formula  space group  system  method  Voronoi spin population of the atom [electrons]
4H-SiC  P63mc  vanadium (V, which isn't a vacancy) on Si's site, 4H polytype, charge -1, spin 1, on the quasi-cubic site of Si, about C3v symmetry, nucleus: Si with 4 C at 1.85 to 1.91 Å, 3.05 Å from the atom with the most spin, mean of 3 alike  DD-PBE0 on HSE06 geometries  0.008
monoclinic hafnium dioxide  -  complex formed by a scandium substitutional on hafnium and a zirconium substitutional on hafnium, charge +1, spin 1, about C1 symmetry, nucleus: Sc with 7 O at 2.11 to 2.21 Å, part of the defect, 2.16 Å from the atom with the most spin  PBEsol on HSE06 geometries  -0.015